Simulation summary

## BeZnGe<sub>2</sub>As<sub>4</sub> [I-42m], temperature: 750
Boltzmann equation in r²SCAN+rVV10 results
remark: without scattering by electrons
lattice thermal conductivity (κ<sub>xx</sub> + κ<sub>yy</sub> + κ<sub>zz</sub>)/3 at 750 K (r2SCAN, BTE): 10.41 W/m-K
κ<sub>lat</sub> along the lowest-conductivity axis (T = 750 K, BTE, r²SCAN): 8.65 W/m-K
κ<sub>L</sub> anisotropy (max/min) at 750 K from the r²SCAN phonon BTE: 1.31